Calculated properties

Calculations on a Te-for-I substitution (Te(I)) in CsH2I (Pmmn) (on 1 of 8 sublattice sites) with WC yield a net spin magnetization integrated over the cell of 1 μ_B and a maximum local spin moment of 0.812 μ_B.
Calculations on a Mn-for-B substitution (Mn(B)) in wurtzite BP (on 1 of 36 sublattice sites) with r2SCAN+rVV10 yield a net spin magnetization integrated over the cell of 4 μ_B and a maximum local spin moment of 3.240 μ_B.
With PBEsol, we obtain for O substituting for Cl in RbRuCl6 (R-3m) (1 in 24) a net spin magnetization integrated over the cell of 3 μ_B and a maximum local spin moment of 1.617 μ_B.
With r²SCAN, we obtain for a Ta-for-Ge substitution (Ta(Ge)) in Gd2GeO5 (P2_1/c) (on 1 of 4 sublattice sites) a net spin magnetization integrated over the cell of 57 μ_B and a maximum local spin moment of 6.948 μ_B.
With r²SCAN, we obtain for a Pt-for-W substitution (Pt(W)) in tetragonal WO3 (P4/ncc) (on 1 of 8 sublattice sites) a net spin magnetization integrated over the cell of 2 μ_B and a maximum local spin moment of 0.759 μ_B.
With PBEsol, we obtain for a Ba-for-Cs substitution (Ba(Cs)) in CsGdS2 (R-3m) (on 1 of 7 sublattice sites) (remark: doubtful) a net spin magnetization integrated over the cell of 49.22 μ_B and a maximum local spin moment of 6.929 μ_B.
Calculations on neutral vanadium on the Sb site in SbVO4 (I4_1md) (supercell of 24 atoms) with vdW-DF-cx yield a net spin magnetization integrated over the cell of 7.985 μ_B and a maximum local spin moment of 1.676 μ_B.
Calculations on a neutral Li interstitial (Li(i)) in CsGeO6I (P312) (supercell of 27 atoms) with r2SCAN+rVV10 yield a net spin magnetization integrated over the cell of 1 μ_B and a maximum local spin moment of 0.138 μ_B.
With r²SCAN, we obtain for a neutral As vacancy in Ga2Al2P3As (Pm) (32-atom cell) a net spin magnetization integrated over the cell of 1 μ_B and a maximum local spin moment of 0.146 μ_B.
Calculations on Bi substituting for Si in SiO2 (I-42d) (1 in 16) with r²SCAN yield a net spin magnetization integrated over the cell of 1 μ_B and a maximum local spin moment of 0.171 μ_B.
With LDA, we obtain for a neutral H self-interstitial (H(i)) in BaMgAsH (P4/nmm) (supercell of 32 atoms) a net spin magnetization integrated over the cell of 0.920 μ_B and a maximum local spin moment of 0.328 μ_B.
Calculations on Sn substituting for Bi (site 2 of 2) in GeBi4Se7 (P-3m1) (1 in 12) with Hartree-Fock yield a net spin magnetization integrated over the cell of 1 μ_B and a maximum local spin moment of 0.323 μ_B.